Computed values

## aqueous Si–N bond cleavage in SiF3-NHSiH3 (Si3N4 cluster model) by H2O with the assistance of H2SO4, 3 extra explicit H2O, [preassociated etchant] = 1 M, associative mechanism
ωB97M-V/SMD//B3LYP-D4 results
remark: this method missed its lab check
ΔG(INT1, adduct) at 25 °C relative to separated reactants: 39.0 kJ mol⁻¹
Gibbs free energy of the second transition state (H transfer) relative to the separated reactants at 25 °C: 39.3 kJ mol⁻¹
second-intermediate free energy referenced to the free reactants (adduct, 25 °C): -5.9 kJ mol⁻¹
ΔG(25 °C) for separated reactants → TS3 (H transfer accompanying Si–O formation): 15.8 kJ mol⁻¹
relative Gibbs energy of intermediate 3 (adduct, 25 °C, separated reactants = 0): -22.7 kJ mol⁻¹